Computed values

Task: estimate the r²SCAN ΔSCF result for an O atom (of a hydroxyl; neighbours Ga at 2.00 Å (which has 5 O), In at 2.30 Å (6 O), In at 2.50 Å (5 O); H at 0.970 Å; 0.97 Å from the defect) at interstitial H (charge -1; as a hydroxyl; nearest metals Ga at 2.4 Å, In at 2.7 Å, In at 2.8 Å, Ga at 2.8 Å and In at 3.0 Å) in amorphous oxide of In and Ga in the atomic ratio 2:1 (remark: a learned potential made the glass; it may ionize in a larger cell; metals trap two of the electrons, and in HSE06 such forms are almost never as stable as charge +1; without the cell's charged background, about 0.2 eV higher per unit of positive charge).
Answer: O 1s core-level shift (CLS) from the mean O binding energy in the pristine film 1.46 eV

Task: estimate the PBEsol ΔSCF on HSE06 geometries result for an added O atom (bonded to 1 Ga at 1.90 Å, 1 Zn at 2.04 Å and 2 In at 2.25 to 2.29 Å; 6.5 Å into the amorphous InGa3Zn2O8 from the interface) at interstitial O (charge -2; 6.5 Å into the amorphous InGa3Zn2O8 from the interface) in a stack of amorphous Al2O3/amorphous InGa3Zn2O8 heterostructure (remark: atoms' shifts narrowly missed their lab check; one small model of the interface; includes a wider rearrangement of the stack; atoms move off their sites).
Answer: ΔEB(O 1s) referenced to the average line position inside the a-InGa3Zn2O8 layer without the defect -0.31 eV, O 1s ΔBE (initial-state part, ref. mean BE inside a-InGa3Zn2O8 without the defect) -0.11 eV and O 1s binding energy shift arising from final-state effects, relative to the average line inside the amorphous InGa3Zn2O8 in the absence of the defect -0.20 eV